First-principles data

AlH(CH3)2Cl* + TaCl4* → Ta(CH3)Cl4* + AlH(CH3)Cl* on Al3Ta(110) (Al termination) by harmonic transition-state theory on rev-vdW-DF2 (remark: this method missed its lab check on barriers; the saddle is only one stage's, and another may be higher; the barrier may be too low, as DFT didn't follow the whole path; DFT didn't follow the whole path) -> log10 of the reverse reaction rate per site in s⁻¹ at unit coverages and 300 °C -1.8
gas-phase reaction ZrI(NMe2)3 → ZrI(NMe2)2 + NMe2 by a collision-limit estimate on ωB97M(2)//PBE0-D3(BJ) (remark: not checked against measurements) -> log₁₀ of the upper-bound high-pressure-limit rate coefficient in s⁻¹ at 200 °C -22.6, log₁₀ of the upper-bound high-pressure-limit rate coefficient in s⁻¹ at 300 °C -15.1, log₁₀ of the upper-bound high-pressure-limit rate coefficient in s⁻¹ at 400 °C -9.9
an O vacancy near the interface of amorphous Al2O3 on amorphous In3GaZn2O8, 0.4 Å into the amorphous In3GaZn2O8 from interface 1 by r²SCAN (remark: one site in one model; one charge is only metastable; the glass itself may hold the carrier; the same calculation in HSE06 missed its lab check) -> thermodynamic transition level ε(+1/0) relative to the valence band maximum of amorphous In3GaZn2O8 1.19 eV
N,N'-dimethylacetamidinate transfer from adsorbed Al(N(CH3)2)(Me-amd) to the Al/Rh-terminated RhAl(110) surface leaving adsorbed Al(N(CH3)2), Me-amd: N,N'-dimethylacetamidinate by rev-vdW-DF2 (remark: this method puts whole depositions too far uphill) -> reaction energy with each species adsorbed separately 0.57 eV
gaseous IrH2F2, name: difluorodihydridoiridium by ωB97M-V//ωB97X-D3(BJ) -> change in cation energy upon geometry optimization from the neutral structure (cation rearranges) -0.66 eV, energy change of the anion on relaxation from the neutral geometry -0.44 eV
amorphous InGaZnO4 with a low mass density of 5.53 g cm⁻³, O atom (bonded to 1 Ga and 2 Zn; 2.66 Å from the defect) at interstitial H (charge -1; as H on metal; nearest metals Zn at 1.6 Å, Zn at 1.7 Å, In at 3.2 Å, In at 3.4 Å and Zn at 3.4 Å) by LAK on r2SCAN geometries (remark: such values missed their lab check; a learned potential made the glass; usually not the lowest form at this charge) -> ¹⁷O quadrupole coupling constant (C_Q) 5.85 MHz
clean Si(001)-(2×1) surface, reaction AsH2C(CH3)3(g) → AsHC(CH3)3* + H* (dissociative adsorption) at facing atoms of two dimer rows (bare Si and bare Si), cell area 2.36 nm² by HSE06-D3(BJ)//r2SCAN+rVV10 (remark: not checked against measurements) -> reactant adsorption energy (negative if bound) -1.76 eV
O in place of one Ni atom 0.7 Å below the Ni-terminated δ-Ni2Si(100) surface, axes b < a < c, O relaxes off the site by rev-vdW-DF2 (remark: this method missed its lab check on pure metals) -> segregation energy relative to the equivalent site 3.8 Å below the surface (negative if this site is favored) -1.69 eV
gas-phase dissociative electron attachment e⁻ + Se(tBu)Cl → Se(tBu)⁻ + Cl by PBE0-D3(BJ)//ωB97X-D3(BJ) (remark: not checked against measurements) -> thermodynamic threshold (T = 0 K) 0.97 eV
a free-standing (100) film of 6 cation layers cut from θ (C2/m) Al2O3, indexed on a 11.8 × 2.9 × 5.6 Å cell, 2×1 cell, with 1 × (O replaced by 2 F) on each face per 33 Å² cell by r2SCAN+rVV10 (remark: not checked against measurements) -> surface relaxation of the metal-layer spacing d_1,2 compared with the bulk crystal (first layer outermost, mean of both surfaces) 0.5 %, surface relaxation of the metal-layer spacing d_2,3 compared with the bulk crystal (first layer outermost, mean of both surfaces) -0.1 %, surface relaxation of the metal-layer spacing d_3,4 compared with the bulk crystal (first layer outermost, mean of both surfaces) 0.0 %
H-transfer step from adsorbed SiH2CH3 to the W(110) surface, SiH2CH3* → SiHCH3* + H* by harmonic transition-state theory on r2SCAN+rVV10//rev-vdW-DF2 (remark: the same calculation in rev-vdW-DF2 missed its lab check on barriers) -> log10 of the reverse reaction rate per site in s⁻¹ at unit coverages and 300 °C 8.3
2H-WS2 (P63/mmc) with 6.25% of the S atoms replaced by Cl (2.3×10²¹ cm⁻³), bulk layered crystal, periodic array of neutral dopants, at the undoped r2SCAN+rVV10 lattice, site symmetry 3m by r2SCAN+rVV10 (remark: not checked against measurements) -> ⟨d_NN⟩ around Cl 2.536 Å, deviation of the chlorine position from the ideal site 0.14 Å, mean radius R_1 of the replaced atom's first coordination shell in the dopant-free host 2.409 Å
gaseous Rh(chd)⁺, singlet, cation of: (1,3-cyclohexadiene)rhodium by ωB97X-D3(BJ) -> min. Rh-C distance (centre to ligand) 2.076 Å, maximum Rh–C distance (central atom to ligand) 2.083 Å
amorphous In-Ga-Zn oxide (In:Ga:Zn = 5:1:6), O atom (bonded to 3 In and 1 Ga; 3.42 Å from the defect) at an O vacancy (charge +2; the missing O was bonded to 2 In and 2 Zn; nearest metals Zn at 1.9 Å, In at 2.2 Å, In at 2.3 Å, Zn at 2.6 Å and Ga at 3.2 Å) by r²SCAN (remark: such values missed their lab check; a learned potential made the glass; the sign means little, as η is near 1) -> ¹⁷O quadrupole coupling constant (C_Q) -1.69 MHz, EFG asymmetry parameter η 0.93
Ni adatom on freestanding 1T-PtSe2 (monolayer) with an isolated Pt vacancy, adsorbed state for incidence from below by r2SCAN+rVV10 -> Bader partial charge of nickel 0.39 e, Hirshfeld spin population of Ni, N↑ − N↓ 0.73 Bohr magnetons, net magnetic moment (spin) 0 Bohr magnetons, shortest nickel–selenium distance 2.31 Å, shortest nickel–platinum distance 2.42 Å
scission of surface-bound Ru(C2H5)(CO) into surface-bound Ru(CO) and C2H5 on Ru(0001) by optB88-vdW//rev-vdW-DF2 (remark: this method puts whole depositions too far uphill) -> reaction energy with each species adsorbed separately 0.23 eV
CH3N adsorbed on Al-terminated θ-CuAl2(001) by r2SCAN+rVV10//rev-vdW-DF2 (remark: the same calculation in rev-vdW-DF2 missed its lab check) -> reaction energy to form it from the gases CH4, NH3 and H2 -0.32 eV
gas-phase reaction Zn(OH) → Zn + OH by a collision-limit estimate on ωB97M-V//PBE0-D3(BJ) (remark: not checked against measurements) -> log₁₀ of the upper-bound high-pressure-limit rate coefficient in s⁻¹ at 200 °C -4.4, log₁₀ of the upper-bound high-pressure-limit rate coefficient in s⁻¹ at 300 °C -1.1, log₁₀ of the upper-bound high-pressure-limit rate coefficient in s⁻¹ at 400 °C 1.3
Ni [Fm-3m], solute Au on the (111) surface, unreconstructed, with the B step (close-packed, with a triangular microfacet), on the vicinal (332) surface with terraces 11.3 Å wide, one Au per 7.3 Å of step, with Au in place of a top-layer Ni atom in the terrace's middle by GGA-PBEsol -> Au magnetic moment 0.0 Bohr magnetons
α-quartz SiO2 [P3221], interstitial Si, charge +2, C1 symmetry, local vibrational mode: the highest of 3 found about its light atoms, mostly of atoms other than the defect's Si, in a phonon gap by r²SCAN (remark: its lab check passed, but had no case like this; further local modes may be missing) -> harmonic vibrational wavenumber 1028 cm-1, harmonic frequency with the defect's ²⁸Si replaced by ³⁰Si 1026 cm-1
(Ca, V)-codoped AlN in the rocksalt structure (8.33% and 4.17% of cation sites, respectively), zero external stress, random alloy modelled by one Al42Ca4V2N48 SQS by LDA (remark: the same calculation in r2SCAN+rVV10 missed its lab check) -> ΔE vs. wurtzite (B4) 220.5 meV per formula unit
Ge–Tl pair (neutral atoms, isolated), lowest electronic state found, positive when Tl carries the partial positive charge by scalar-relativistic r2SCAN -> dipole moment with the atoms 0.8 Å apart -2.56 D, dipole moment with the atoms 0.9 Å apart -1.20 D, dipole moment with the atoms 1 Å apart -0.37 D, dipole moment with the atoms 1.1 Å apart -0.30 D, dipole moment with the atoms 1.2 Å apart 0.16 D, dipole moment with the atoms 1.3 Å apart 0.47 D
AlN (aluminum nitride), O at an interstitial site, charge -1, spin 1/2, about Cs symmetry, nucleus: O with 3 Al at 1.73 to 1.96 Å, part of the defect, 2.03 Å from the atom with the most spin by HSE (remark: this charge is never the stable one) -> atomic p spin population ρ_p (PAW sphere) 0.202 electrons
4H-silicon carbide, substitutional Mo on the C site, 4H structure, orientationally averaged, 1×10²⁰ neutral defects per cm³, molybdenum relaxed away from the hexagonal carbon site, resembling an interstitial-vacancy complex by PBEsol (partly with r2SCAN force constants) + T-matrix and Boltzmann transport (remark: the same calculation in r2SCAN missed its lab check; from a small supercell, whose images affect the defect strongly) -> phonon thermal conductivity degradation (T = 300 K) 70 %, extra thermal resistivity at T = 300 K 5.4 m K/kW